DFT results

Compound; Space group; Method; Remark; Formation energy from the elements [eV atom⁻¹]; experiment
CdYPd5AsP; P4mm; r2SCAN-L; doubtful: it includes the strain energy of another functional's geometry; -0.7; -
Mn2CoMg; F-43m; GGA-PBEsol; not the ground state; 0.4; -
Pb4Te2SSe; Cm; r²SCAN; doubtful: it relaxed to a cell whose proportions differ from the given one's by over 8%; -0.5; -
PdTaF6; C2/m; vdW-DF3-opt2; doubtful: it includes the strain energy of another functional's geometry; -2.5; -
NbVBr6; P-31m; r2SCAN+D3(BJ); -; -1.3; -
Mg2SbN3; C2/c; SG4; -; -0.4; -
Ti4InSiC2; P-6m2; MS1; -; -0.8; -
Mg2SnCdSe4; C2/m; MS1; doubtful: it includes the strain energy of another functional's geometry; -0.8; -
ScNbMn4; P4/mmm; RPA@PBEsol; doubtful: it includes the strain energy of another functional's geometry; 0.1; -
Nb3WCo2Si4; C2; PET-OMat-S (machine-learned potential); -; -0.6; -
LuNbO4; I41/amd; SevenNet-l3i5+D3(BJ) (machine-learned potential); -; -3.0; -
Pb6Si3C; I-4m2; BLYP; doubtful: it includes the strain energy of another functional's geometry; 0.5; -
AlZn2SbO6; R3; r²SCAN; -; -2.1; -
HfAgSi2; P4/nmm; rev-vdW-DF2; doubtful: it includes the strain energy of another functional's geometry; -0.3; -
NaZr2Cl6; P-31m; DFT-LDA; doubtful: it includes the strain energy of another functional's geometry; -1.9; -
Y3AuZn2Al3; P-62m; LAK; doubtful: it includes the strain energy of another functional's geometry; -0.6; -
AlSeCl; Pmmn; rev-vdW-DF2; -; -1.2; -
RuCoNiSi6; Imm2; MACE-MPA-0 (machine-learned potential); -; -0.4; -
Co2C; Pbcn; r²SCAN; -; 0.2; Co2C (orthorhombic, Pnnm): formation enthalpy 4 kcal/mol (298 K)
ZrAg5; P4/mmm; GGA-PBEsol; -; 0.0; -
Rh3NiAl6; Amm2; r²SCAN; doubtful: it includes the strain energy of another functional's geometry; -0.8; -
TiWO4; C2/m; GGA-PBEsol; -; -2.4; -
In3GaAs2Sb2; Amm2; r²SCAN; -; -0.3; -
Mn2FePd6; Fmmm; MACE-MPA-0 (machine-learned potential); not the ground state; -0.2; -
MgSc2CSn; P4/mmm; WC; -; -0.6; -
Cs2Ca2H2Cl3F; Cmcm; GGA-PBEsol; -; -1.9; -
TiNb2AlC2; P63/mmc; r²SCAN; -; -0.8; -
Ni3ZnAl2; P4/mmm; GGA-PBEsol; -; -0.5; -
LaAuAl; C2/m; GGA-PBEsol; -; -0.6; -
Nb3VSi2Sn2; P-6m2; r²SCAN; -; -0.2; -
Pb2GaNbO6; Fm-3m; MS2; -; -1.9; -
AgAuIn4; Amm2; r2SCAN+SOC; doubtful: it includes the strain energy of another functional's geometry; -0.1; -